Computed values

Zr2Pt2GaSb (space group I-42d), +0.8% uniaxial strain along [110] by AM05 → calculated band gap 1.03 eV
orthorhombic SrSn$_3$Se$_4$ (space group Cmmm) by HSE06 → calculated band gap 0.20 eV